SiH3(NEt2) adsorbed on α-quartz SiO2(0001) with 9.7 geminal silanols per nm², molecularly adsorbed at 0.70 per nm² by RPBE-D3//r2SCAN+rVV10 (remark: the same calculation in r2SCAN+rVV10 missed its lab check) => adsorption energy E_ads (negative = exothermic) -0.62 eV